Relaxed structures from a DFT study of P on N's site next to a vacancy of N in GaN (P63mc)

They can include metastable forms, forms that only their symmetry keeps from distorting, and reference structures, such as a clean host or a free molecule. Many lattices were held, and may come from another functional. Learned potentials proposed many of the starting structures, and made any amorphous part.

A supercell with the defect (36 Ga, 34 N and 1 P atoms, charge +1), relaxed in r2SCAN:
71
Lattice="-7.9599 2.7574 5.1846 7.9599 -2.7574 5.1846 4.7759 8.2721 5.1846" pbc="T T T"
N 0.007 1.829 1.962
Ga -1.583 0.913 2.587
Ga 1.603 0.922 2.596
N 6.318 -1.807 4.549
N 4.788 0.936 4.549
N -1.619 0.975 4.545
N 1.67 0.953 4.546
N -3.2 3.688 4.544
N 3.173 3.706 4.535
N 0.024 3.64 4.55
Ga 4.775 4.592 5.119
Ga 3.162 7.374 5.129
Ga 4.731 -0.899 5.193
Ga 0.029 1.799 5.186
Ga 6.385 1.827 5.2
Ga -3.192 1.873 5.18
Ga 3.22 1.897 5.191
Ga -1.57 4.52 5.191
Ga 1.588 4.581 5.203
N 4.784 -0.918 7.144
N 0.004 1.831 7.135
N 6.376 1.83 7.146
N 3.195 1.85 7.136
N -4.775 4.596 7.134
N -1.579 4.579 7.139
N 4.776 4.555 7.055
N 0 7.356 7.148
N 3.154 7.372 7.064
N 6.395 7.385 7.052
N -3.182 1.856 7.153
N 1.596 4.6 7.151
N 7.943 4.605 7.174
Ga 4.773 6.427 7.522
Ga 7.952 6.458 7.626
Ga -1.587 0.943 7.796
Ga 1.606 0.942 7.774
Ga 4.777 0.927 7.776
Ga 7.964 0.91 7.785
Ga -3.184 3.701 7.787
Ga 0.011 3.667 7.786
Ga 3.195 3.683 7.776
Ga 6.342 3.666 7.774
Ga 9.538 3.666 7.79
Ga -4.801 6.426 7.786
Ga -1.583 6.405 7.801
Ga 1.615 6.435 7.784
Ga 0.037 9.186 7.819
N 1.56 0.926 9.715
N 3.153 3.625 9.728
N 6.387 3.597 9.729
N 0.005 3.673 9.735
N 9.528 3.681 9.73
N -1.586 6.417 9.736
N 1.556 6.443 9.739
P 4.901 6.447 9.726
N -3.191 9.205 9.692
N 0.013 9.18 9.755
Ga -1.593 10.125 10.288
Ga -0.018 1.844 10.381
Ga 3.149 1.808 10.372
Ga 7.938 4.474 10.426
Ga 1.595 4.594 10.371
Ga -0.027 7.344 10.376
Ga 6.764 7.428 10.428
Ga 3.05 7.457 10.448
Ga 4.767 4.373 10.457
N 1.585 4.601 12.321
N 4.779 4.548 12.383
N 3.151 7.375 12.382
N 6.439 7.366 12.363
Ga 4.793 6.436 12.901

A supercell with the defect (36 Ga, 34 N and 1 P atoms, charge +1), relaxed in HSE06:
71
Lattice="-7.9599 2.7574 5.1846 7.9599 -2.7574 5.1846 4.7759 8.2721 5.1846" pbc="T T T"
N 0.007 1.829 1.963
Ga -1.581 0.913 2.588
Ga 1.602 0.922 2.596
N 6.324 -1.808 4.548
N -1.618 0.974 4.547
N 1.668 0.957 4.547
N -3.199 3.688 4.545
N 3.174 3.703 4.536
N 4.788 0.936 4.55
N 0.023 3.642 4.551
Ga 4.774 4.59 5.119
Ga 3.161 7.375 5.128
Ga 4.746 -0.895 5.197
Ga 0.027 1.802 5.188
Ga 6.386 1.829 5.2
Ga -3.19 1.874 5.175
Ga 3.221 1.896 5.191
Ga -1.57 4.519 5.191
Ga 1.59 4.579 5.201
N 6.393 7.385 7.05
N 4.785 -0.917 7.146
N 0.004 1.832 7.138
N 6.377 1.831 7.147
N 3.196 1.85 7.137
N -4.775 4.594 7.136
N -1.58 4.579 7.14
N 4.776 4.556 7.056
N -0.001 7.354 7.149
N 3.153 7.372 7.064
N -3.182 1.855 7.151
N 1.596 4.6 7.151
N 7.943 4.605 7.172
Ga 4.772 6.428 7.512
Ga 7.952 6.458 7.601
Ga -1.587 0.943 7.796
Ga 1.605 0.945 7.776
Ga 4.778 0.928 7.776
Ga 7.964 0.91 7.785
Ga -3.184 3.7 7.788
Ga 0.011 3.668 7.787
Ga 3.195 3.683 7.777
Ga 6.342 3.667 7.773
Ga 9.536 3.667 7.79
Ga -4.801 6.425 7.787
Ga -1.585 6.404 7.802
Ga 1.616 6.434 7.783
Ga 0.036 9.187 7.814
N 1.563 0.927 9.716
N 3.154 3.624 9.73
N 6.388 3.596 9.731
N 0.005 3.674 9.736
N 9.527 3.68 9.731
N -1.587 6.418 9.735
N 1.555 6.443 9.739
P 4.897 6.444 9.723
N -3.192 9.204 9.695
N 0.013 9.181 9.753
Ga -1.595 10.127 10.283
Ga -0.014 1.845 10.381
Ga 3.151 1.808 10.373
Ga 7.939 4.459 10.432
Ga 1.596 4.594 10.371
Ga -0.028 7.342 10.37
Ga 6.748 7.44 10.437
Ga 3.045 7.459 10.45
Ga 4.767 4.369 10.46
N 1.585 4.601 12.323
N 4.778 4.547 12.384
N 3.149 7.376 12.382
N 6.436 7.368 12.369
Ga 4.79 6.435 12.901

A supercell with the defect (36 Ga, 34 N and 1 P atoms, charge +1), relaxed in PBEsol:
71
Lattice="-7.9599 2.7574 5.1846 7.9599 -2.7574 5.1846 4.7759 8.2721 5.1846" pbc="T T T"
N 0.007 1.829 1.962
Ga -1.582 0.912 2.588
Ga 1.602 0.921 2.597
N 6.32 -1.807 4.548
N 4.788 0.937 4.549
N -1.619 0.975 4.546
N 1.669 0.955 4.546
N -3.2 3.688 4.544
N 3.173 3.706 4.535
N 0.024 3.639 4.55
Ga 4.775 4.592 5.118
Ga 3.162 7.374 5.127
Ga 4.738 -0.895 5.195
Ga 0.028 1.799 5.188
Ga 6.386 1.828 5.201
Ga -3.193 1.873 5.18
Ga 3.22 1.898 5.192
Ga -1.569 4.52 5.191
Ga 1.587 4.58 5.203
N 4.785 -0.918 7.144
N 0.004 1.83 7.136
N 6.376 1.83 7.146
N 3.195 1.85 7.137
N -4.776 4.595 7.134
N -1.58 4.579 7.139
N 4.776 4.555 7.054
N 0 7.356 7.147
N 3.153 7.372 7.063
N 6.394 7.384 7.053
N -3.182 1.855 7.153
N 1.595 4.6 7.151
N 7.943 4.604 7.174
Ga 4.773 6.427 7.519
Ga 7.952 6.458 7.631
Ga -1.587 0.943 7.796
Ga 1.606 0.942 7.774
Ga 4.777 0.927 7.776
Ga 7.964 0.91 7.786
Ga -3.184 3.701 7.787
Ga 0.011 3.667 7.787
Ga 3.195 3.684 7.777
Ga 6.342 3.667 7.773
Ga 9.537 3.665 7.79
Ga -4.801 6.425 7.787
Ga -1.583 6.405 7.8
Ga 1.615 6.435 7.782
Ga 0.037 9.186 7.817
N 1.56 0.925 9.715
N 3.152 3.625 9.728
N 6.384 3.596 9.727
N 0.005 3.673 9.735
N 9.528 3.68 9.729
N -1.585 6.417 9.735
N 1.555 6.443 9.738
P 4.902 6.448 9.727
N -3.19 9.206 9.69
N 0.013 9.18 9.753
Ga -1.593 10.125 10.288
Ga -0.017 1.844 10.382
Ga 3.149 1.808 10.373
Ga 7.937 4.472 10.425
Ga 1.594 4.594 10.371
Ga -0.027 7.345 10.376
Ga 6.767 7.432 10.429
Ga 3.047 7.458 10.449
Ga 4.765 4.371 10.458
N 1.584 4.6 12.32
N 4.778 4.547 12.383
N 3.15 7.375 12.381
N 6.439 7.367 12.363
Ga 4.793 6.436 12.896

A supercell with the defect (36 Ga, 34 N and 1 P atoms, charge +1), relaxed in RPBE:
71
Lattice="-7.9599 2.7574 5.1846 7.9599 -2.7574 5.1846 4.7759 8.2721 5.1846" pbc="T T T"
N 0.007 1.827 1.963
Ga -1.583 0.911 2.587
Ga 1.602 0.919 2.597
N 6.32 -1.81 4.547
N 1.673 0.943 4.546
N 4.784 0.93 4.549
N -1.621 0.977 4.546
N 0.026 3.635 4.55
N -3.198 3.688 4.545
N 3.168 3.709 4.535
Ga 4.776 4.591 5.112
Ga 3.166 7.37 5.125
Ga 4.732 -0.909 5.184
Ga 0.03 1.792 5.186
Ga 6.384 1.825 5.2
Ga -3.196 1.873 5.193
Ga 3.219 1.899 5.192
Ga -1.564 4.524 5.189
Ga 1.582 4.59 5.203
N 4.782 -0.92 7.135
N 0.005 1.829 7.134
N 6.376 1.829 7.147
N 3.195 1.851 7.137
N -4.777 4.595 7.133
N -1.579 4.579 7.138
N 4.775 4.554 7.05
N -0.001 7.365 7.136
N 3.154 7.372 7.063
N 6.401 7.379 7.064
N -3.187 1.851 7.167
N 1.593 4.603 7.151
N 7.943 4.609 7.186
Ga 4.772 6.425 7.521
Ga 7.95 6.457 7.696
Ga -1.585 0.942 7.794
Ga 1.607 0.938 7.771
Ga 4.776 0.925 7.775
Ga 7.964 0.909 7.785
Ga -3.184 3.702 7.786
Ga 0.011 3.665 7.785
Ga 3.194 3.687 7.775
Ga 6.34 3.667 7.774
Ga 9.538 3.666 7.79
Ga -4.804 6.425 7.785
Ga -1.576 6.407 7.796
Ga 1.611 6.439 7.778
Ga 0.038 9.186 7.823
N 1.558 0.92 9.714
N 3.15 3.625 9.726
N 6.389 3.604 9.727
N 0.004 3.671 9.734
N 9.523 3.691 9.73
N -1.582 6.416 9.735
N 1.554 6.445 9.736
P 4.903 6.444 9.727
N -3.186 9.206 9.687
N 0.015 9.18 9.756
Ga -1.588 10.121 10.297
Ga -0.017 1.842 10.382
Ga 3.148 1.806 10.37
Ga 7.934 4.527 10.403
Ga 1.593 4.596 10.368
Ga -0.027 7.349 10.387
Ga 6.776 7.413 10.416
Ga 3.049 7.457 10.446
Ga 4.764 4.369 10.458
N 1.583 4.602 12.318
N 4.778 4.547 12.384
N 3.153 7.373 12.38
N 6.443 7.363 12.352
Ga 4.796 6.435 12.889
